Computed values

| Formula | System | Method | Remark | Result |
|---|---|---|---|---|
| Mo (110), bare | reaction MoOF4 → MoF4* + O*, 1.12 nm² periodic slab model | rev-vdW-DF2//r2SCAN+rVV10 | r2SCAN+rVV10 missed its lab check on barriers; a higher saddle may lie on the way; a lower path may exist | transition-state energy referenced to the reactants at infinite separation -3.48 eV; largest barrier from any local minimum along the path 0.06 eV |
| amorphous Si₃N₄ with 4.3×10¹⁴ cm⁻² NH₂ and 4.3×10¹⁴ cm⁻² NH | reaction RuO4 → RuO4* (in which the surface's Si-N bond parts) at a full inhibitor layer of HCOOH (bound by HCOOH + NH2* → CHO2* + NH3; 4.3 per nm²), 1.16 nm² periodic slab model | rev-vdW-DF2//r2SCAN+rVV10 | not checked against measurements; from a constrained structure, not a true saddle; its edge-sharing tetrahedra may be unusually reactive; one patch of a glass that a learned potential made; other bonds change too; the slab has a lower form | transition-state energy referenced to the reactants at infinite separation 3.28 eV; activation barrier from the adsorbed state 3.72 eV; ΔETS = ETS(with inhibitor) − ETS(without inhibitor), best site on each surface 2.95 eV |